A neutral Na-on-Hf antisite defect (Na_Hf) (site 2 of 2) in sodium bismuth hafnium oxide NaBiHf2O6 (space group R3, rhombohedral) (40-atom cell) was studied in HISS, where its calculated largest spacing between adjacent energy levels near the Fermi level equals 2.422 eV, its calculated E_LUMO − E_HOMO equals 1.617 eV, its total magnetic moment per cell equals 1 Bohr magnetons and its largest atomic spin magnetic moment equals 0.238 Bohr magnetons. HfTa4C5 (space group I4/m) was studied in MS1, where its near-Fermi-level density of states (DOS, window half-width ≈ 0.4 eV) equals 0.285 states/eV per atom. Within PET-OMat-S (machine-learned potential), the niobium molybdenum chromium carbide NbMoCr2C2 (space group P4mm, tetragonal) is found to have a compression modulus of 257 GPa. Within HISS, the (010) facet of lanthanum yttrium oxide LaYO4 (space group Cm, monoclinic) (5.9 Å film) is found to have a valence band maximum below the vacuum level of 5.31 eV. Within DFT (PBEsol), Ta3Nb3Co7 (space group R3m) is found to have a near-Fermi-level density of states (DOS, window half-width ≈ 0.4 eV) of 1.226 states/eV per atom. C incorporated on the O sublattice (C_O) (site 3 of 4) in monoclinic LaTaO4 (space group P21/c, monoclinic) (6.25% C) was studied in TASK, where its total magnetic moment per cell equals 1.999 Bohr magnetons and its largest atomic spin magnetic moment equals 0.772 Bohr magnetons. Within r2SCAN+rVV10, Co4Cu (space group I4/m) (remark: doubtful: it includes the strain energy of another functional's geometry) is found to have a ΔHf of 0.07 eV/atom. Within DFT (PBEsol), Hg incorporated on the Al sublattice (Hg_Al) (site 1 of 2) in ordered Ga0.25Al0.75As (space group I-42m, tetragonal) (1 in 12) is found to have a substitution energy of 1.71 eV. The (11-20) facet of La-Y-Zn-In compound LaYZn2In2 (space group P-3m1, trigonal) (9.3 Å film) was studied in DFT (PBEsol), where its vacuum work function equals 3.71 eV. Within r2SCAN+SOC, a neutral Ir vacancy in Sc2IrPt (space group Cmmm) (32-atom cell) is found to have a near-Fermi-level density of states (DOS, window half-width ≈ 0.4 eV) of 0.466 states/eV per atom. The (0001) facet of Pt-Cu compound PtCu3 (space group P63/mmc, hexagonal) (6.3 Å film) was studied in DFT (PBEsol), where its near-Fermi-level density of states (DOS, window half-width ≈ 0.2 eV) equals 0.426 states/eV per atom. Within HSE06 hybrid DFT, S incorporated on the Te sublattice (S_Te) (site 2 of 5) in WMo3Se3Te5 (space group P1, triclinic) (1 in 10) (remark: doubtful: it includes the strain energy of another functional's geometry) is found to have a substitution energy of -0.95 eV. Ni at a substitutional site (Ni_Mn) (site 1 of 2) in Mn (space group P63/mmc, hexagonal) (16.7% Ni) was studied in DFT (PBEsol) (remark: doubtful: the average over energy may be far from the value at the Fermi level itself, and can even change the other way), where its near-Fermi-level density of states (DOS, window half-width ≈ 0.4 eV) equals 1.385 states/eV per atom. The (010) facet of strontium hafnium lead oxide Sr2HfPbO6 (space group P21/c, monoclinic) (8.8 Å film) was studied in HSE06 hybrid DFT, where its EA equals 3.87 eV. Within DFT (PBEsol), Sr8BiSb2AsBr4 (space group Pm) is found to have an average electron effective mass of 0.20 m_e. Within HSE06 hybrid DFT, the (010) facet of potassium gold selenide KAuSe (space group Cmcm, orthorhombic) (16.3 Å film) is found to have a calculated minimum vertical band gap of 2.788 eV. The (010) facet of zirconium molybdenum silicide ZrMoSi (space group Pnma, orthorhombic) (7.0 Å film) was studied in vdW-DF-C09, where its vacuum work function equals 3.55 eV. Within HSEsol, the (11-20) surface of K3Na3Bi2 (space group P3m1) (11.3 Å film) is found to have an EA of 2.66 eV. Within WC, Hf incorporated on the Sc sublattice (Hf_Sc) (site 1 of 4) in Sc-Zr-In compound Sc9ZrIn2 (space group P4/mmm, tetragonal) (1 in 18) (remark: doubtful: it includes the strain energy of another functional's geometry) is found to have a substitution energy of 0.03 eV. The (11-20) facet of lithium chromium selenide LiCrSe2 (space group R-3m, rhombohedral) (3.7 Å film) was studied in SevenNet-l3i5 (machine-learned potential), where its surface energy per unit area equals 0.48 J m⁻². Within r2SCAN meta-GGA, the (001) facet of Zr-Pt-Ga compound ZrPtGa2 (space group Pnma, orthorhombic) (19.7 Å film) is found to have an avg. NN distance rNN of 2.619 Å, a height difference between the highest and lowest nuclei in the film of 18.66 Å and a minimum interatomic distance of 2.527 Å. Co incorporated on the Ni sublattice (Co_Ni) in calcium nickel oxide Ca4NiO6 (space group R-3c, rhombohedral) (1 in 4) was studied in LDA+U, where its total magnetic moment per cell equals 1 Bohr magnetons and its largest atomic spin magnetic moment equals 0.760 Bohr magnetons. The (0001) facet of Nb-Ni compound NbNi3 (space group P63/mmc, hexagonal) (6.4 Å film) was studied in HSE03, where its near-Fermi-level density of states (DOS, window half-width ≈ 0.2 eV) equals 0.640 states/eV per atom. Pt incorporated on the W sublattice (Pt_W) in 2H-WSe2 (25% Pt) was studied in r2SCAN+rVV10, where its lattice parameter a equals 3.339 Å, its c-axis lattice parameter equals 13.12 Å, its average of the 6 shortest interatomic distances from the doping site equals 2.537 Å and its lattice volume change on a per-atom basis equals 1.645 %. The (100) facet of Y-Pt-Zn-Al compound YPtZnAl2 (space group I4mm, tetragonal) (12.2 Å film) was studied in r2SCAN+SOC, where its vacuum work function equals 4.25 eV. Within DFT (PBEsol), the barium strontium copper germanide BaSrCu2Ge6 (space group Amm2, orthorhombic) is found to have a cell volume per atom of 20.0 Å^3/atom. Within TPSS, the lanthanum tungsten oxide La2W2O9 (space group P-1, triclinic) (remark: doubtful: it includes the strain energy of another functional's geometry) is found to have a ΔHf of -2.76 eV/atom. As measured, it has a formation enthalpy of -3707 kJ/mol. Within r2SCAN meta-GGA, the (001) surface of NbSeI (space group F-43m) (10.7 Å film) is found to have a valence band maximum below the vacuum level of 4.95 eV. Tl incorporated on the Sn sublattice (Tl_Sn) in rubidium tin chloride RbSnCl3 (space group R-3, rhombohedral) (12.5% Tl) was studied in DFT (PBEsol), where its total magnetic moment per cell equals 0.998 Bohr magnetons and its largest atomic spin magnetic moment equals 0.064 Bohr magnetons. Within DFT (PBEsol), the (110) facet of Au-Ag-In compound Au8Ag3In2 (space group Cmmm, orthorhombic) (7.0 Å film) is found to have a near-Fermi-level density of states (DOS, window half-width ≈ 0.2 eV) of 0.368 states/eV per atom. The (11-20) facet of Sr-Ti-Sn compound SrTiSn3 (space group P63/mmc, hexagonal) (10.4 Å film) was studied in r2SCAN+SOC (remark: doubtful: it includes the strain energy of another functional's geometry), where its surface energy per unit area equals 0.97 J m⁻². The (010) surface of Lu2Pt (space group Pnma) (9.2 Å film) was studied in N12, where its near-Fermi-level density of states (DOS, window half-width ≈ 0.2 eV) equals 0.939 states/eV per atom.